crystal	symmetry	system	functional	remark	result
yttrium-doped ZrO2 in the polar Pca2_1 phase, Y on 6.25% of cation sites with compensating V_O on 1.56% of O sites	-	clamped to the polar phase's (001) plane at +1% biaxial strain, in its own lowest orientation, one quasi-random Zr30Y2O63 cell	HSE06 on r2SCAN+rVV10 geometries	not checked against measurements	relative energy (polar Pca2_1 film = 0) -5.8 meV per formula unit
freestanding polar orthorhombic (Pmn2_1) HfO2 (110) slab with 5 cation layers	-	indexed on a 3.4 × 5.1 × 3.8 Å cell, at +3% biaxial strain, bare	r2SCAN+rVV10	the same calculation in HSE06 missed its lab check; the k-mesh can miss a band edge	IP (bulk VBM, average of both sides) 7.25 eV
P42/nmc-phase HfO2 whose cation sites are 6.25% Ni and whose O sites are 3.12% vacant, the vacancies compensating the dopant	-	stress-free, one quasi-random Hf30Ni2O62 cell	LDA	the same calculation in r2SCAN+rVV10 missed its lab check; the tetragonal cell is distorted, and is tetragonal only on average; functionals disagree widely	average low-frequency dielectric constant at constant strain 28.2; smallest principal static relative permittivity, strain-clamped 20.5; intermediate principal component of the static permittivity tensor (clamped) 30.5; greatest principal value of the static relative permittivity tensor at zero strain change 33.6
amorphous In-Zn oxide (In:Zn = 5:1)	-	Zn atom (bonded to 4 O; 2.68 Å from the defect) at an O vacancy (charge +2; the missing O was bonded to 1 In and 2 Zn; nearest metals In at 2.4 Å, Zn at 2.4 Å, Zn at 2.7 Å, In at 3.6 Å and In at 3.7 Å)	HSE06 on r2SCAN geometries	such values missed their lab check; a learned potential made the glass	nuclear quadrupole coupling constant C_Q of ⁶⁷Zn -24.6 MHz
the reaction NBN* → BN* + N* on Ir(111)	-	-	rev-vdW-DF2	this method missed its lab check	transition-state energy relative to the adsorbed reactant 0.92 eV
tetragonal (P42/nmc) ZrO2 with Gd on 3.12% of the cation sites and F on 1.56% of the anion sites	-	stress-free, one quasi-random Zr31GdO63F cell	r2SCAN+rVV10	-	crystal volume per cation-sublattice site 33.82 Å3
Al(N(CH3)2)2(iPr-amd) adsorbed on Al/Ni-terminated NiAl(110)	-	iPr-amd: N,N'-diisopropylacetamidinate	optB88-vdW//rev-vdW-DF2	the same calculation in rev-vdW-DF2 missed its lab check on binding energies	G_ads (harmonic), 10 Pa, 200 °C -0.29 eV; G_ads (harmonic), 10 Pa, 300 °C 0.09 eV; G_ads (harmonic), 10 Pa, 400 °C 0.46 eV
cluster of 3 Ir atoms on a MoSe2 monolayer	-	unreacted with the surface	r2SCAN+rVV10	this method missed its lab check; the flat form isn't level	energy of the heaped or upright form less the flat-lying form -0.69 eV
tetragonal Ta5Ge3	I4/mcm, No. 140	r2SCAN structure	LAK	-	specific Sharvin conductance, (001) plane 0.284 ×10¹⁵ S/m²; specific Sharvin conductance, (100) plane 0.231 ×10¹⁵ S/m²; specific Sharvin conductance, (110) plane 0.234 ×10¹⁵ S/m²; specific Sharvin conductance, (101) plane 0.280 ×10¹⁵ S/m²; specific Sharvin conductance, (111) plane 0.277 ×10¹⁵ S/m²
vacuum-separated Hf0.5Zr0.5O2 (010) slab containing 6 cation layers and constructed from the monoclinic structure (space group P21/c)	-	Hf and Zr in alternate planes, with 3 H2O taken up on each face per 27 Å² cell	PBEsol on r2SCAN+rVV10 geometries	not checked against measurements	energy with respect to the bulk monoclinic (P21/c) phase and isolated H2O at 0 K -171.7 meV per cation
Ruddlesden-Popper Sr4Ti3O10 with 4 Ca for Sr in 2 formula units	-	lowest arrangement found, stress-free, space group Aea2, the ideal Ruddlesden-Popper cell's axes a ≤ b, single domain at 0 K and fixed strain	LDA	the same calculation in r2SCAN+rVV10 missed its lab check; the Ruddlesden-Popper cell can't hold tilts that may lower it; the cell is polar, so this may be a frozen ferroelectric's response	minimum principal static relative permittivity 34.6; intermediate principal static dielectric constant 80.2; static dielectric constant κ along the highest-permittivity principal axis 101
MgO	Fm-3m	As on O's site, charge -1, no free-carrier scattering, 1e20 defects/cm³	HSE06 (partly with r2SCAN force constants) + T-matrix and Boltzmann transport	the same calculation in r2SCAN missed its lab check on dopants that give free carriers	LTC at 300 K with the defect modelled solely by its mass difference ΔM 45.8 W/m-K